{"compound": "interstitially incorporated W in amorphous Al3O3N", "system": "+1 charge state, Fermi level at the middle of the gap, averaged over supercells using the most stable site in each", "method": "r2SCAN+rVV10 on r2SCAN geometries", "remark": "not checked against measurements; a learned potential made the glass", "solution energy (against bulk W) [eV]": 4.65, "solution energy (against a free W atom) [eV]": -3.70}
{"compound": "amorphous In2O3", "system": "O atom (neighbours In at 2.06 Å (which has 5 O), In at 2.12 Å (6 O), In at 2.15 Å (6 O); 3.86 Å from the defect) at an O vacancy (charge +2; the missing O was bonded to 4 In; nearest metals In at 2.1 Å, In at 2.1 Å, In at 2.6 Å, In at 3.0 Å and In at 3.5 Å)", "method": "r2SCAN ΔSCF", "remark": "not checked against measurements; a learned potential made the glass; without the cell's charged background, about 0.2 eV higher per unit of positive charge", "core-level O 1s binding-energy shift (relative to its element's mean in the defect-free film) [eV]": -0.32}
{"compound": "an O vacancy with added F near the interface of SiO2 on the polar faces of 4H-SiC", "system": "2.6 Å into the amorphous SiO2 from interface 1, the Si face, (0001), of 4H-SiC against SiO2", "method": "HSE06 hybrid DFT", "remark": "one site in one model; not checked against measurements", "binding energy (positive if bound) relative to interstitial F 3.2 Å into the amorphous SiO2 (Fermi level at the VBM of 4H-SiC) [eV]": 4.64, "binding energy (positive if bound) relative to interstitial F 3.2 Å into the amorphous SiO2 (Fermi level at mid-gap of 4H-SiC) [eV]": 2.95}
{"compound": "PtAl2 (platinum dialuminide)", "space_group": "Fm-3m, cubic", "system": "cubic fluorite, under negative hydrostatic pressure", "method": "DFT (PBEsol)", "remark": "past the first instability in r2SCAN", "hydrostatic tensile stress (at 12% mean linear strain) [GPa]": 21.4, "hydrostatic tensile stress (at 14% mean linear strain) [GPa]": 21.6, "hydrostatic tensile stress (at 16% mean linear strain) [GPa]": 21.3, "hydrostatic tensile stress (at 18% mean linear strain) [GPa]": 20.4}